Formula & Symmetry & System & Functional & Remark & Result & observed \\
\hline
Sr2CuInO3Se & P4/nmm & - & GGA-PBEsol & without LO-TO splitting & highest zone-center phonon frequency 623 cm-1 & - \\
Sc3CuIn2 & P4/mmm & - & PET-OMat-S (machine-learned potential) & - & volume 20.8 Å³/atom & - \\
ordered CaS0.8Se0.2 & I4/mmm & - & DFT-LDA & - & formation energy -2.30 eV/atom & - \\
Ba2CdB2O6 & C2/m & - & evGW0@r2SCAN & - & calculated band gap 5.59 eV & - \\
CaWO4 (calcium wolframate) & I41/amd & - & PET-OMAD-S (machine-learned potential) & - & elastic Debye temperature 306.6 K & CaWO4 (tetragonal, I41/a): Debye temperature = 349.5 K (293 K, from elastic constants, Hill average of measured adiabatic single-crystal elastic constants) \\
LuScN2 & R3m & - & PET-MAD-S 1.6 (machine-learned potential) & - & bulk modulus 180 GPa & - \\
CuCrSe2 (copper chromium diselenide) & R3m & at 10 GPa & GGA-PBEsol & without LO-TO splitting & highest zone-center phonon frequency 319 cm-1 & - \\
CaMg2VO4 & Cmmm & - & PET-OMat-S (machine-learned potential) & not the ground state & transverse speed of sound in a polycrystal 5.046 km/s; elastic Debye temperature 743.2 K & - \\
NaHSe & Amm2 & - & AK13 & - & mean electron effective mass 0.80 m_e & - \\
TbRu2B2 & I4/mmm & - & HSE & without LO-TO splitting & highest zone-center phonon frequency 585 cm-1 & - \\
ordered Sc2In0.5Al0.5 & P-6m2 & shear strain of +3% between the [0001] and [1-100] directions & GGA-PBEsol & - & density of states within about 0.2 eV of the Fermi level 1.366 states/eV per atom; energy relative to the unstrained cell 2.867 meV/atom; shear stress 1.422 GPa & - \\
V3Ni2 & I4/mmm & -1% uniaxial strain parallel to [001] & PET-OMat-S (machine-learned potential) & - & lowest optical phonon at the zone centre (negative if imaginary) 111.6 cm⁻¹ & - \\
ordered BaSe0.25Te0.75 & Cmmm & - & PET-MAD-S 1.6 (machine-learned potential) & - & shear modulus (Hill average) 19.60 GPa; Young's modulus (Hill average) 48.87 GPa; Poisson's ratio (Hill average) 0.247; longitudinal speed of sound in a polycrystal 3.406 km/s; transverse speed of sound in a polycrystal 1.975 km/s; elastic Debye temperature 188.1 K & - \\
LaRu2RhB2 & Cmmm & - & revTPSS & - & calculated band gap 0.00 eV & - \\
TaAu3Al2 & P4/mmm & - & revTPSS & - & density of states within about 0.2 eV of the Fermi level 0.322 states/eV per atom & - \\
Nb4C3N & P4/mmm & - & HSE12 & - & calculated band gap 0.00 eV & - \\